Calculated properties

| Crystal | Case | Method | Remark | Energy relative to the polar form [meV per 5-atom cell] |
|---|---|---|---|---|
| an α-In2Se3-type monolayer of In2Se3 | in a form with sixfold metals and the middle anion moved along a lattice vector, on its own relaxed lattice | PBEsol | not checked against measurements | -27.17 |
| single-layer In2S3 with an α-In2Se3-type structure | at -1% biaxial strain, in a form with sixfold metals and the middle anion moved along a lattice vector, on the polar form's lattice | LDA | not checked against measurements | -77.55 |